Simulation summary

Within PET-MAD-S 1.6 (machine-learned potential), Ga3Al2PAs4 in Cm is found to have a compression modulus of 68 GPa.
SmScSi (samarium scandium silicide) in No. 139 was studied in MVS, where its N(E) within ~0.2 eV of E_F equals 1.903 states/eV per atom, its spin polarisation near the Fermi level equals 86.86 % and its maximum site-projected spin moment equals 5.417 μ_B.
Within WC, a substitutional Se impurity at the Br site (site 2 of 2) in Cs5HBr4 in No. 69 (1 out of 12) (remark: doubtful) is found to have a total magnetization of the cell of 1 μ_B.
The (11-20) surface of K2AgCoH6 in P-3m1 (11.2 Å film) was studied in HSE06, where its height difference between the highest and lowest nuclei in the film equals 10.41 Å and its shortest nearest-neighbor distance equals 1.549 Å.
ScZrTe (scandium zirconium telluride) in No. 129 was studied in r2SCAN, where its cell volume per atom equals 22.8 Å^3/atom.
A neutral Ti-site vacancy in Ti2Si3 (titanium silicide) in No. 194 (40-site supercell, μ_Si at the Si-rich limit) was studied in PBEsol, where its formation energy E_f equals 2.12 eV.
Within HSE03, a neutral Cu vacancy (next to 6 Al and 3 Y) in YCuAl in P-62m (27-atom cell) is found to have a N(E) within ~0.4 eV of E_F of 0.489 states/eV per atom.
Within MEAM (force field), Fe3Ni5 intermetallic in No. 65 is found to have a compression modulus of 180 GPa.